formula & space group & system & measured & functional & result \\
\hline
orthorhombic Hf$_{9}$PdZn$_{3}$Pb & Amm2 & - & - & r²SCAN+rVV10 & weighted surface energy of the Wulff shape 0.68 J/m²; Wulff area fraction of the main facet family 78 %; flatness of the Wulff construction 6.53; elongation of the Wulff shape 1.01; sphericity Ψ of the equilibrium particle shape 0.54; formation energy E$_{f}$ of 5 nm NPs -0.058 eV atom⁻¹ \\
In & Cmcm & - & In (I4/mmm): mean surface energy = 0.63 J/m² (generally measured just below melting point) & r²SCAN+rVV10 & weighted surface energy of the Wulff shape 0.56 J/m²; Wulff area fraction of the main facet family 31 %; flatness of the Wulff construction 1.06; elongation of the Wulff shape 1.02; sphericity Ψ of the equilibrium particle shape 0.94; formation energy E$_{f}$ of 5 nm NPs 0.108 eV atom⁻¹ \\
triclinic RbNb$_{4}$O$_{10}$ & P-1 & - & - & r²SCAN & weighted surface energy of the Wulff shape 0.34 J/m²; Wulff area fraction of the main facet family 62 %; flatness of the Wulff construction 3.45; elongation of the Wulff shape 1.05; sphericity Ψ of the equilibrium particle shape 0.69; formation energy E$_{f}$ of 5 nm NPs -2.748 eV atom⁻¹ \\
tetragonal Al$_{2}$SiSe & P-4m2 & face: (0 0 1) & - & r²SCAN+rVV10 & weighted surface energy of the Wulff shape 0.93 J/m²; Wulff area fraction of the main facet family 58 %; flatness of the Wulff construction 1.12; elongation of the Wulff shape 1; sphericity Ψ of the equilibrium particle shape 0.94; formation energy E$_{f}$ of 5 nm NPs -0.169 eV atom⁻¹ \\
monoclinic Cs$_{3}$CuWSeS$_{4}$ & P2$_{1}$/m & - & - & r²SCAN+rVV10 & weighted surface energy of the Wulff shape 0.22 J/m²; Wulff area fraction of the main facet family 37 %; flatness of the Wulff construction 1.14; elongation of the Wulff shape 1.11; formation energy E$_{f}$ of 5 nm NPs -0.997 eV atom⁻¹ \\
rhombohedral KZr$_{4}$Ni$_{2}$P$_{3}$Te$_{2}$ & R-3m & - & - & r²SCAN & weighted surface energy of the Wulff shape 0.80 J/m²; Wulff area fraction of the main facet family 47 %; flatness of the Wulff construction 1.94; elongation of the Wulff shape 1; sphericity Ψ of the equilibrium particle shape 0.84; formation energy E$_{f}$ of 5 nm NPs -1.137 eV atom⁻¹ \\
La5AgS8 & I-4 & - & - & r²SCAN+rVV10 & weighted surface energy of the Wulff shape 0.83 J/m²; Wulff area fraction of the main facet family 30 %; flatness of the Wulff construction 1; elongation of the Wulff shape 1.12; sphericity Ψ of the equilibrium particle shape 0.95; formation energy E$_{f}$ of 5 nm NPs -2.114 eV atom⁻¹ \\
cubic Ti$_{3}$AlC & Pm-3m & - & - & r²SCAN & weighted surface energy of the Wulff shape 2.27 J/m²; Wulff area fraction of the main facet family 65 %; flatness of the Wulff construction 1; elongation of the Wulff shape 1; sphericity Ψ of the equilibrium particle shape 0.92; formation energy E$_{f}$ of 5 nm NPs -0.397 eV atom⁻¹ \\